Calculated properties

We ran r2SCAN+rVV10 on defect chalcopyrite zinc aluminum telluride (evaluated at temperature T = 600 K) and found that its lattice thermal conductivity κL of an individual 100 nm crystallite along the a axis is 1.9 W/(m K), its lattice contribution to the thermal conductivity along b within one grain of size 100 nm is 1.9 W/(m K) and its lattice thermal conductivity along the c axis within a single 100 nm grain is 2.0 W/(m K). When Ag₂GeTeS₂ [No. 44] is calculated with HSE06 with spin–orbit coupling, the ratio of electrical conductivity to relaxation time at 600 K without doping is 0.00031 ×10¹⁸ per Ω m s and the ratio of electrical conductivity to relaxation time at 900 K without doping is 0.015 ×10¹⁸ per Ω m s.